{"compound": "free-standing (110) slab of tetragonal (P42/nmc) HfO2 with 6 cation layers", "system": "1 adsorbed HF per face per 26 Å² surface unit cell, indices based on a 3.6 × 3.6 × 5.2 Å unit cell", "method": "r2SCAN+rVV10", "remark": "not checked against measurements; it may have no barrier to the lower form; only metastable", "surface stress along the cell's 5.04 Å edge (positive if tensile) [N/m]": 1.90, "surface stress perpendicular to the cell's 5.04 Å edge (positive if tensile) [N/m]": 4.13, "magnitude of the shear surface stress along the cell's 5.04 Å edge [N/m]": 0.01}